the oxidation of the Si-Si bond in the SiGe cluster model SiH2(OH)-Si(SiH3)(GeH3)2 by aqueous H2O2 (3 additional explicit water molecules, 1 M etchant, stepwise oxidation) was studied in PBE0-D3(BJ)/SMD//B3LYP-D4 (remark: this method missed its lab check), where its ΔG‡(25 °C, largest rise from reactants or any earlier minimum) equals 75.9 kJ mol⁻¹ and its common logarithm of the transition-state theory (TST) rate per bond per second in 1 molar etchant at 25 °C equals -0.5.
the oxidation of SiH(GeH3)2–GeH3 (SiGe model cluster) at the Si–Ge bond by CH3COOOH(aq) (3 additional explicit water molecules, 1 M etchant, stepwise oxidation) was studied in LC-ωPBE-D3(BJ)/SMD//B3LYP-D4 (remark: this method missed its lab check; ωB97M-V's barriers for Ge and SiGe are far above those from measured etch rates), where its ΔG‡(25 °C, largest rise from reactants or any earlier minimum) equals 141.7 kJ mol⁻¹ and its common logarithm of the transition-state theory (TST) rate per bond per second in 1 molar etchant at 25 °C equals -12.0.
Within ωB97M-V/C-PCM//B3LYP-D4, Si-Si dimer bond cleavage by aqueous HF2⁻ at SiF-Si in the H-terminated nine-atom Si(100) cage cluster model of silicon (explicit solvation by 3 further H2O, 1 mol dm⁻³ etchant, by an associative mechanism) (remark: this method missed its lab check) is found to have a ΔG‡(25 °C, largest rise from reactants or any earlier minimum) of 56.1 kJ mol⁻¹ and a common logarithm of the transition-state theory (TST) rate per bond per second in 1 molar etchant at 25 °C of 3.0.
the aqueous cleavage of the Al-F bond of [AlF(H2O)4-F]⁺ by F⁻ (with 3 extra explicit water molecules and 1 M etchant, route where the new group first attaches to the metal) was studied in LC-ωPBE-D3(BJ)/SMD//B3LYP-D4 (remark: this method missed its lab check; ωB97M-V's barriers on metals are below measured ones), where its ΔG‡(25 °C, largest rise from reactants or any earlier minimum) equals 60.9 kJ mol⁻¹ and its common logarithm of the transition-state theory (TST) rate per bond per second in 1 molar etchant at 25 °C equals 2.1.
Within ωB97M-V/C-PCM//B3LYP-D4, the reaction of H3O⁺(aq) with the GaP model cluster GaCl2(H2O)-PH2 that hydrolyzes the Ga–P bond (hydrolytic pathway, 1 M etchant, 3 added explicit waters) (remark: this method missed its lab check; the metal has fewer neighbors than in many solids, so may react far more easily than its film; the metal may hold too few waters; ωB97M-V's barriers on metals are below measured ones) is found to have a ΔG‡(25 °C, largest rise from reactants or any earlier minimum) of 57.4 kJ mol⁻¹ and a common logarithm of the transition-state theory (TST) rate per bond per second in 1 molar etchant at 25 °C of 2.7.
Within r2SCAN-D4/SMD//B3LYP-D4, the aqueous cleavage of the Si-O bond of Si(OCH3)2(CH2OC(O)(CH2CH2CH3))-OCH3 by OH⁻ (explicit solvation by 3 further H2O, 1 mol dm⁻³ etchant, by an associative mechanism) (remark: this method missed its lab check) is found to have a ΔG‡(25 °C, largest rise from reactants or any earlier minimum) of 56.4 kJ mol⁻¹ and a common logarithm of the transition-state theory (TST) rate per bond per second in 1 molar etchant at 25 °C of 2.9.
Within LC-ωPBE-D3(BJ)/SMD//B3LYP-D4, the aqueous oxidation of the Si-Ge bond of SiH2(OH)-Ge(SiH3)3 (a cluster model of SiGe) by H2O2 (3 further explicit waters, etchant at 1 mol/L, multistep oxidation) (remark: this method missed its lab check; ωB97M-V's barriers for Ge and SiGe are far above those from measured etch rates) is found to have a ΔG‡(25 °C, largest rise from reactants or any earlier minimum) of 117.1 kJ mol⁻¹ and a common logarithm of the transition-state theory (TST) rate per bond per second in 1 molar etchant at 25 °C of -7.7.
the breaking of the Ge-O bond in a cluster model of SiGe oxide, Ge(OH)3-OSiH3, on reaction with NH3 in the aqueous phase (explicit solvation by 3 further H2O, 1 mol dm⁻³ etchant, by an associative mechanism) was studied in PBE0-D3(BJ)/SMD//B3LYP-D4 (remark: this method missed its lab check), where its ΔG‡(25 °C, largest rise from reactants or any earlier minimum) equals 67.0 kJ mol⁻¹ and its common logarithm of the transition-state theory (TST) rate per bond per second in 1 molar etchant at 25 °C equals 1.1.
the aqueous cleavage of the Si-O bond of SiF3-OSi(OH)F2 (a cluster model of SiO2) by F⁻ (3 further explicit waters, etchant at 1 mol/L, an alternative to the lowest path found, associative path) was studied in ωB97M-V/SMD//B3LYP-D4 (remark: this method missed its lab check; rough, as a constrained structure stands in for a saddle; the vibrations don't confirm a saddle), where its ΔG‡(25 °C, largest rise from reactants or any earlier minimum) equals 38.9 kJ mol⁻¹.
Within LC-ωPBE-D3(BJ)/SMD//B3LYP-D4, Si-N hydrolysis in Si(OSiH3)(NH2)2-NHSiH3 (SiON cluster model, aqueous, H3PO4-assisted) (explicit solvation by 3 further H2O, 1 mol dm⁻³ etchant, by an associative mechanism) (remark: this method missed its lab check; probably overstates the barrier, as another protonated group would leave first; ωB97M-V's Si-N barriers are far below those from measured etch rates) is found to have a largest free energy barrier at 25 °C measured from the reactants or any preceding on- or off-pathway minimum of 100.1 kJ mol⁻¹ and a common logarithm of the transition-state theory (TST) rate per bond per second in 1 molar etchant at 25 °C of -4.8.
the aqueous cleavage of the Si-O bond of Si(CH3)3-OSi(OH)3 (a cluster model of a silylated oxide or low-k film) by H3PO4 (direct reaction in 1 M etchant without forming an adduct, 3 extra explicit solvent waters) was studied in ωB97M-V/SMD//B3LYP-D4 (remark: this method missed its lab check), where its ΔG‡(25 °C, largest rise from reactants or any earlier minimum) equals 102.8 kJ mol⁻¹, its common logarithm of the transition-state theory (TST) rate per bond per second in 1 molar etchant at 25 °C equals -5.2 and its dilute-limit log k at 25 °C (k = second-order Eyring rate constant per bond in M⁻¹ s⁻¹) equals -5.2.
Within r2SCAN-D4/SMD//B3LYP-D4, the wet-etch step in which aqueous H2F3⁻ breaks the Si-O bond of the SiO2 cluster model SiF3-OSi(OH)3 (explicit solvation by 3 further H2O, 1 mol dm⁻³ etchant, by an associative mechanism) (remark: this method missed its lab check) is found to have a ΔG‡(25 °C, largest rise from reactants or any earlier minimum) of 22.8 kJ mol⁻¹ and a common logarithm of the transition-state theory (TST) rate per bond per second in 1 molar etchant at 25 °C of 8.8.
Within ωB97M-V/C-PCM//B3LYP-D4, the aqueous cleavage of the Si-H bond of Si(OH)-H on an edge of a ten-atom cage cut from silicon and capped with H, as on a (100) face (a cluster model of silicon) by HF (explicit solvation by 3 further H2O, 1 mol dm⁻³ etchant, by an associative mechanism) (remark: this method missed its lab check) is found to have a ΔG‡(25 °C, largest rise from reactants or any earlier minimum) of 72.4 kJ mol⁻¹ and a common logarithm of the transition-state theory (TST) rate per bond per second in 1 molar etchant at 25 °C of 0.1.
the aqueous oxidation of the Ge-Te bond of GeH2(OH)-TeGeH3 (a cluster model of GeTe) by Br2 (3 further explicit waters, etchant at 1 mol/L, an alternative to the lowest path found, multistep oxidation) was studied in ωB97M-V/C-PCM//B3LYP-D4 (remark: this method missed its lab check; rough, as a constrained structure stands in for a saddle), where its ΔG‡(25 °C, largest rise from reactants or any earlier minimum) equals 54.9 kJ mol⁻¹.
the aqueous cleavage of the Ge-Ge bond of GeH2F-GeH3 (a cluster model of germanium) by HF2⁻ (3 further explicit waters, etchant at 1 mol/L, associative path) was studied in ωB97M-V/SMD//B3LYP-D4 (remark: this method missed its lab check; ωB97M-V's barriers for Ge and SiGe are far above those from measured etch rates), where its ΔG‡(25 °C, largest rise from reactants or any earlier minimum) equals 130.2 kJ mol⁻¹, its common logarithm of the transition-state theory (TST) rate per bond per second in 1 molar etchant at 25 °C equals -10.0 and its dilute-limit log k at 25 °C (k = second-order Eyring rate constant per bond in M⁻¹ s⁻¹) equals -10.0.
the hydrolysis of the Si–H bond of the silicon cluster model Si(SiH3)3-H in water (3 additional explicit water molecules, pure water, direct pathway without an adduct, not the lowest path found) was studied in LC-ωPBE-D3(BJ)/SMD//B3LYP-D4 (remark: this method missed its lab check), where its ΔG‡(25 °C, largest rise from reactants or any earlier minimum) equals 147.2 kJ mol⁻¹.